BaSrAuBi [F-43m] / r²SCAN / hole mass (harmonic mean over directions) 0.231 m_e
HfPtSe6Sn [R3], -1.2% biaxial strain in the (0001) plane / r2SCAN+D3(BJ) / strain normal to the (0001) plane 1.157 %
ordered AgI0.75Cl0.25 [Pm-3m] / r²SCAN / formation energy -0.42 eV per atom
NiTa [P4/nmm] / mBEEF / volume 13.9 Å³ per atom